DFT results

rhombohedral Zn2RhBa (R3m) / r2SCAN meta-GGA (remark: without LO-TO splitting) / highest optical phonon frequency at Γ: 216 cm^-1
monoclinic In2Ag2AuPd2 (C2/m), (110) surface, 11.3 Å thick / HSE03 / E_vac − EF: 4.05 eV
rhombohedral MgCN2 (magnesium carbodiimide) (R-3m), (11-20) surface, 9.8 Å thick / BLYP (remark: doubtful: it includes the strain energy of another functional's geometry) / surface energy σ: 0.52 J m-2
tetragonal NiHf4Ge (I422) / MACE-MPA-0 (machine-learned potential) / mixing energy relative to Hf2Ge and Hf2Ni in the I4/mcm structure: 28.12 meV/atom
VGe2 (P6222), (11-20) surface, 6.3 Å film / HSE06 hybrid DFT / E_vac − EF: 4.09 eV
hexagonal Fe3Al (triiron aluminide) (P63/mmc), (10-10) surface, 8.8 Å thick / BLYP / D(E) averaged from about 0.2 eV below to about 0.2 eV above EF: 0.935 states/eV per atom / spin polarization near the Fermi level: -43.51 % / maximum spin magnetic moment on a single atom: 2.447 μB
orthorhombic PdRh4 (Immm) / r2SCAN meta-GGA / enthalpy of formation: 0.05 eV/atom
orthorhombic NbZrCo4Ge4 (Cmmm) / HSE06 hybrid DFT / D(E) averaged from about 0.4 eV below to about 0.4 eV above EF: 0.352 states/eV per atom / Hill-averaged shear modulus GH: 96.60 GPa / isotropic Young's modulus in the Voigt–Reuss–Hill (VRH) scheme: 248.2 GPa / highest phonon frequency at q = 0 for the cell used in the calculation: 363.4 cm^-1 / mixing energy relative to Co2ZrGe2 and Co2NbGe2 in the I4/mmm structure: 1.431 meV/atom / Poisson's ratio (Voigt–Reuss–Hill average): 0.285